DFT results

Formula	Case	Theory	Remark	Result
adsorbed Cr(CO)₆ on bare Mo(110)	coverage 0.89 per nm², intact	r2SCAN+rVV10	-	Bader charge on the adsorbate (net, positive for electron loss) -3.20 e; adsorption-induced work function change 0.28 eV
adsorbed C₂H₄ on bare Ru(0001)	coverage 0.99 per nm², intact	r2SCAN+rVV10	-	Bader charge on the adsorbate (net, positive for electron loss) -0.35 e; adsorption-induced work function change -0.59 eV
Rh(acac)(cod) adsorbed on Rh(111) precovered with 0.6 acac per nm²	1.57 nm² cell, acac: acetylacetonate, cod: 1,5-cyclooctadiene	rev-vdW-DF2	-	Bader charge on the adsorbate (net) -0.36 e; work function change upon adsorption, ΔΦ -0.95 eV; highest harmonic wavenumber of the adsorbate 3049 1/cm
Si₂H₆/α-quartz SiO₂(0001), geminal silanol density 9.7 nm⁻²	coverage 0.70 per nm², intact	r2SCAN+rVV10	some Bader basins are ill defined	Bader charge on the adsorbate (net, positive for electron loss) 0.02 e
CoCp(CO)2 adsorbed on bare Cu(111)	coverage 1.14 per nm², intact	r2SCAN+rVV10	-	Bader charge on the adsorbate (net, positive for electron loss) -0.23 e; adsorption-induced work function change -0.99 eV
GaMe3 adsorbed on Si(100)-(2×1), with one H on each dimer atom	coverage 0.85 per nm², intact	r2SCAN+rVV10	at best metastable, as a reacted form is lower in r2SCAN+rVV10	Bader charge on the adsorbate (net, positive for electron loss) -0.05 e; adsorption-induced vacuum level shift 0.14 eV
Ir(cyclo[CCH2CH2CHCHCH2CH2CH])(acac) adsorbed on Ir(111)	acac: acetylacetonate	rev-vdW-DF2	-	Bader charge on the adsorbate (net) 0.09 e; ΔΦ_ads at an area of 1.61 nm² per adsorbate -1.40 eV; highest harmonic wavenumber of the adsorbate 3050 1/cm